Computed values

Calculations on solute Rh atoms in Al₃Ru₂ (No. 139) (Δμi ≤ 0 and vacancy E_f ≥ 0 as the only bounds on the rich limits, no limits from other compounds) with DFT (r2SCAN) (remark: this method missed its lab check; this route is in doubt) yield an equilibrium activation energy for diffusion by the Ru vacancy mechanism, relative to its most stable site (Ru-rich limit) of 5.80 eV, an activation energy for Al-vacancy-mediated diffusion at equilibrium under Ru-rich conditions, referenced to the most stable site of 4.21 eV, an activation energy for Ru-vacancy-mediated diffusion at equilibrium under Al-rich conditions, referenced to the most stable site of 3.89 eV and an equilibrium activation energy for diffusion by the Al vacancy mechanism, relative to its most stable site (Al-rich limit) of 8.67 eV.